Calculated properties

Within PBE0, Sr2FeCuO4 (C2/m) (at 3 GPa) is found to have a theoretical band gap E_g of 3.21 eV.

V2Pt3Zn (P4/mmm) (-1.6% (110) biaxial strain) was studied in r²SCAN, where its theoretical band gap E_g equals 0.00 eV.

La4Y3AlO12 (P-1) was studied in evGW@r2SCAN, where its theoretical band gap E_g equals 8.03 eV.

Ca4Au2S (P21/m) was studied in HSE06, where its theoretical band gap E_g equals 0.00 eV.

Within M08-HX, C6H12Se2 (P-1) (at 0.5 GPa) is found to have a theoretical band gap E_g of 5.07 eV.

BaYMn4P4 (P4/mmm) was studied in PBEsol+DMFT, where its theoretical band gap E_g equals 0.00 eV.

Within HSE06, RhAl3 (P63/mmc) is found to have a theoretical band gap E_g of 0.00 eV.

Within PBEsol+DMFT, CdV2O4 (Cmcm) (remark: not the ground state) is found to have a theoretical band gap E_g of 0.00 eV.

Within evGW0@r2SCAN, Sr4MgZnSb4 (Cm) (+0.75% biaxial strain in the (001) plane) is found to have a theoretical band gap E_g of 1.34 eV.

C34H26 (P-1) (at 1 GPa) was studied in HSE06+D3(BJ), where its theoretical band gap E_g equals 2.21 eV.

In experiments on unstrained NiMnSb (C1_b half-Heusler, F-43m), the band gap is 0 eV (metallic, no gap). half-Heusler NiMnSb (+2.25% biaxial strain in (001), no Poisson relaxation) was studied in WC, where its theoretical band gap E_g equals 0.00 eV.

Within HSE06, Mg5Pd4Pt (P4/mmm) (+2.25% shear strain between [100] and [001]) is found to have a theoretical band gap E_g of 0.00 eV.

BaSrScBiO6 (R3) was studied in HSE06, where its theoretical band gap E_g equals 3.76 eV.

SrPbLa2CoTe2O12 (R3) was studied in r²SCAN (remark: doubtful: two programs disagree under PBEsol), where its theoretical band gap E_g equals 1.62 eV.

Fe5Pt2 (C2/m) was studied in PBEsol+DMFT, where its theoretical band gap E_g equals 0.00 eV.

Within r²SCAN, Hf3Fe4Ga (R-3m) is found to have a theoretical band gap E_g of 0.00 eV.

FePt2B (Pnma) (on the lattice of FeCo2B) was studied in r²SCAN, where its theoretical band gap E_g equals 0.00 eV.

Within HSE06, LiZrPt2 (P4/mmm) (on the lattice of LiNbPt2) is found to have a theoretical band gap E_g of 0.00 eV.

Fe2InGa3Se8 (C2) (ferromagnetic (001) planes stacked antiferromagnetically) was studied in WC, where its theoretical band gap E_g equals 0.00 eV.

Experimentally, unstrained SiO2 (phase not stated) has a band gap of 9.0 eV (indirect). low cristobalite (SiO2) ([001]–[110] shear strain: +1.5%) was studied in r²SCAN, where its theoretical band gap E_g equals 6.33 eV.

Within PBEsol, Gd2Fe2O3Se2 (I4/mmm) is found to have a theoretical band gap E_g of 0.00 eV.

Within HSE06, FrAgSnCl2F4 (C2) (+1.6% (001) biaxial strain) is found to have a theoretical band gap E_g of 4.40 eV.

C6H10O3 (P32) (at 4 GPa) was studied in HSE06+D3(BJ), where its theoretical band gap E_g equals 6.20 eV.

Within HSE06, SrCdGe2As4 (P1) is found to have a theoretical band gap E_g of 0.69 eV.